Task: estimate the PBE result for GeAl2 in P-3m1.
Answer: DOS within ~0.2 eV of E_F 0.424 states/eV per atom

Q: What does RPBE give for C1 N1 V1 Zr1 in No. 156?
A: The DOS within ~0.2 eV of E_F is 0.773 states/eV per atom, the Fermi-surface average of v_F is 2.384 10⁵ m/s, the electron spin polarization in an energy window around E_F is -6.79 % and the largest on-site spin moment is 0.202 μB.

Q: What does r2SCAN give for Mo3 Nb2 in No. 12 (-1% uniaxial strain parallel to [100])?
A: The DOS within ~0.2 eV of E_F is 0.521 states/eV per atom, the E_strained − E_unstrained is 1.037 meV atom⁻¹ and the uniaxial normal stress (compression negative) is -2.067 GPa.

Task: estimate the PBEsol result for Co1 Ni1 Pt2 Si4 in No. 6 (constrained to the Pt2PdNiSi4 lattice).
Answer: DOS within ~0.2 eV of E_F 0.307 states/eV per atom